DFT results

chd(ads) → cyclo[CH2CHCHCHCHCH](ads) + H(ads) on CO-precovered Ru(0001) (7.9 CO per nm²), 1.02 nm² cell, chd: 1,3-cyclohexadiene | rev-vdW-DF2 (remark: this method missed its lab check on clean surfaces' barriers) | activation energy from the adsorbed reactant 0.04 eV | ΔE_a,app (covered − clean), with gas-phase reference states 0.66 eV
SiH2I2(ads) → SiHI2(ads) + H(ads) on C54 TiSi2(111) (Si termination, N(CH3)2 precoverage 3.7 nm⁻²), simulation cell of 1.36 nm² in the surface plane | r2SCAN+rVV10//rev-vdW-DF2 (remark: the same calculation in rev-vdW-DF2 missed its lab check on clean surfaces' barriers; it may split as it lands) | activation energy from the adsorbed reactant 1.11 eV
cleavage of adsorbed SiHCl3 to adsorbed SiCl3 plus adsorbed H on Ru/Si-terminated CsCl-type RuSi(110) precovered to 16.5 Ru per nm², simulation cell of 0.97 nm² in the surface plane | r2SCAN+rVV10//rev-vdW-DF2 (remark: the same calculation in rev-vdW-DF2 missed its lab check on clean surfaces' barriers; the program warned about an electronic state; an adsorbed state may be short-lived; it may split as it lands; the saddle is mainly another motion than the bond's breaking) | activation energy from the adsorbed reactant 0.13 eV
reaction CH3OH* → CH2OH* + H* on Si-terminated ZrSi2(021) (axes c < a < b) | rev-vdW-DF2 (remark: this method missed its lab check) | activation energy from the adsorbed reactant 1.43 eV | energy of the activated complex relative to the reactant in the gas phase 0.69 eV
SiH3CH3(ads) → SiH2CH3(ads) + H(ads) on hexagonal MoSi2(10-11) (Si termination) | optB88-vdW//rev-vdW-DF2 (remark: the same calculation in rev-vdW-DF2 missed its lab check) | activation energy from the adsorbed reactant 0.59 eV | energy of the activated complex relative to the reactant in the gas phase 0.19 eV
reaction Hf(N(CH3)2)3(NH)* → Hf(N(CH3)2)2(NH)* + N(CH3)2* on Hf/N-terminated HfN(100) | rev-vdW-DF2 (remark: this method missed its lab check) | activation energy from the adsorbed reactant 1.00 eV
(CH3)2NNH2* → N(CH3)2* + NH2* on rhodium(111) with a preadsorbed acac layer of 1.9 acac per nm², 1.57 nm² cell, acac: acetylacetonate | rev-vdW-DF2 (remark: this method missed its lab check on clean surfaces' barriers) | activation energy from the adsorbed reactant 0.60 eV
reaction Cu(P(CH3)3)(acac)* → Cu(CH3C(O)CHC(CH2)O)(P(CH3)3)* + H* on Al-terminated θ-CuAl2(001) precovered with 16.4 H per nm², 1.83 nm² cell, acac: acetylacetonate | r2SCAN+rVV10//rev-vdW-DF2 (remark: the same calculation in rev-vdW-DF2 missed its lab check on clean surfaces' barriers; the surface itself rearranges; a bond is so stretched that an adsorbate may be little more than its pieces; the layer rearranges into a higher form than its reference, and a lower one may exist; an adsorbed state may be short-lived; it may split as it lands; may include a further rebuilding of the surface; a lower path, on which other bonds change too, may exist) | activation energy from the adsorbed reactant 2.06 eV
dissociation of adsorbed SiH3Cl into adsorbed SiH3 and adsorbed Cl on the Si-terminated (10-12) surface of NbSi2 precovered with 9.1 Cl per nm², simulation cell of 1.53 nm² in the surface plane | RPBE//rev-vdW-DF2 (remark: the surface itself rearranges; the layer rearranges into a lower form than its reference; an adsorbed state may be short-lived; the layer has a lower arrangement that the search missed; the barrier may be too high, as the path starts above the reactants' lowest state; counts from the reactant's rearranged layer; the top may be too high, as its layer is in a higher form than the reactant's; the search may have missed a lower arrangement of the layer; may include a further rebuilding of the surface; the reactant is unbound in this method, so this means little) | activation energy from the adsorbed reactant 3.24 eV
reaction Ni(EtCp)2* → Ni(cyclo[C(CHCH3)CHCHCHCH])(EtCp)* + H* on Ni/Si-terminated NiSi(111) precovered with 3.9 CH3 per nm², simulation cell of 1.54 nm² in the surface plane | r2SCAN+rVV10//rev-vdW-DF2 (remark: the same calculation in rev-vdW-DF2 missed its lab check on clean surfaces' barriers) | activation energy from the adsorbed reactant 0.99 eV | ΔE_a,app (covered − clean), with gas-phase reference states 0.66 eV
reaction Pt(Cp)* → Pt* + (Cp)* on Pt(111) | optB88-vdW//rev-vdW-DF2 (remark: the same calculation in rev-vdW-DF2 missed its lab check) | activation energy from the adsorbed reactant 0.61 eV
Cl–H bond cleavage in HCl* on Si-terminated NiSi2(111) precovered to 15.6 Ni per nm², simulation cell of 1.15 nm² in the surface plane | rev-vdW-DF2 (remark: this method missed its lab check on clean surfaces' barriers) | activation energy from the adsorbed reactant 0.06 eV | reverse activation barrier from the separately adsorbed products 0.58 eV | energy of the activated complex relative to the reactant in the gas phase -0.35 eV
the reaction cyclo[CCHCHCHCH]* → cyclo[CCCHCHCH]* + H* on Al/Cu-terminated η2-CuAl(001) (axes b < c < a) | rev-vdW-DF2 (remark: this method missed its lab check) | activation energy from the adsorbed reactant 1.75 eV
surface dissociation of adsorbed N2 to 2 adsorbed N atoms on the aluminum-terminated (10-11) facet of Ni2Al3 | optB88-vdW//rev-vdW-DF2 (remark: the same calculation in rev-vdW-DF2 missed its lab check) | activation energy from the adsorbed reactant 1.05 eV | energy of the activated complex relative to the reactant in the gas phase -0.30 eV
the reaction Al(EtCp)Cl2* → Al(EtCp)Cl* + Cl* on Al/Ir-terminated IrAl(110) | RPBE//rev-vdW-DF2 (remark: an adsorbate's ring lies on the surface, and has nearly left its metal) | activation energy from the adsorbed reactant 0.40 eV
MoOCl4* → MoCl4* + O* on Mo(321) precovered with 7.2 CH3/nm², simulation cell of 1.11 nm² in the surface plane | RPBE//rev-vdW-DF2 (remark: the layer rearranges into a higher form than its reference, and a lower one may exist; the barrier may be too high, as the path starts above the reactants' lowest state; the search may have missed a lower arrangement of the layer; the reactant is unbound in this method, so this means little) | activation energy from the adsorbed reactant 1.40 eV
conversion of surface-bound cyclopentadienyl into surface-bound cyclo[CCHCHCHCH] and an adsorbed hydrogen atom on the Al/Ru-terminated (110) face of RuAl | rev-vdW-DF2 (remark: this method missed its lab check) | activation energy from the adsorbed reactant 0.57 eV
HCOOH* → CHOH* + O* on Ir(111) at an hfac precoverage of 1.9 nm⁻², 1.61 nm² cell, hfac: hexafluoroacetylacetonate | rev-vdW-DF2 (remark: this method missed its lab check on clean surfaces' barriers) | activation energy from the adsorbed reactant 0.93 eV | reverse activation barrier from the separately adsorbed products 0.70 eV
Co(CO)3(NO)* → Co(CO)2(NO)* + CO* on Cl-precovered, Si-terminated CoSi2(111) (8.1 Cl/nm²), simulation cell of 1.12 nm² in the surface plane | RPBE//rev-vdW-DF2 (remark: the surface itself rearranges; the reactant is unbound in this method, so this means little) | activation energy from the adsorbed reactant 1.70 eV
reaction Ni(tmeda)Cl2* → NiCl2* + tmeda* on Al/Ni-terminated NiAl(110) precovered with 3.0 CH3CH(CH2)CH3 per nm², 1.64 nm² cell, tmeda: tetramethylethylenediamine | rev-vdW-DF2 (remark: this method missed its lab check on clean surfaces' barriers; the path may rise further; only an estimate, as no saddle converged) | activation energy from the adsorbed reactant 0.63 eV
the reaction SiF4* → SiF3* + F* on Si-terminated Mo3Si(110) precovered with 14.8 F per nm², 1.35 nm² cell | optB88-vdW//rev-vdW-DF2 (remark: the same calculation in rev-vdW-DF2 missed its lab check on clean surfaces' barriers; the surface itself rearranges; the layer rearranges into a lower form than its reference; the layer has a lower arrangement that the search missed; the barrier may be too high, as the path starts above the reactants' lowest state; counts from the reactant's rearranged layer; the top may be too high, as its layer is in a higher form than the reactant's; may include a further rebuilding of the surface) | activation energy from the adsorbed reactant 2.54 eV
reaction H2* → 2 H* on Si-terminated PtSi(011) (axes b < a < c) precovered with 15.8 Si per nm², simulation cell of 1.58 nm² in the surface plane | optB88-vdW//rev-vdW-DF2 (remark: the same calculation in rev-vdW-DF2 missed its lab check on clean surfaces' barriers; the search may have missed a lower arrangement of the layer) | activation energy from the adsorbed reactant 0.69 eV | energy of the activated complex relative to the reactant in the gas phase 0.60 eV
reaction Si(CH3)2(N(C(CH3)(NCH(CH3)2))(CH(CH3)2))* → iPr-amd* + Si(CH3)2* on Co(0001), iPr-amd: N,N'-diisopropylacetamidinate | rev-vdW-DF2 (remark: this method missed its lab check) | activation energy from the adsorbed reactant 0.67 eV
HCN* → CH* + N* on Si-terminated tetragonal WSi2(112) with 14.5 preadsorbed Si atoms/nm², simulation cell of 1.24 nm² in the surface plane | r2SCAN+rVV10//rev-vdW-DF2 (remark: the same calculation in rev-vdW-DF2 missed its lab check on clean surfaces' barriers; an adsorbed state may be short-lived; the surface itself rearranges; the search may have missed a lower arrangement of the layer) | activation energy from the adsorbed reactant 0.15 eV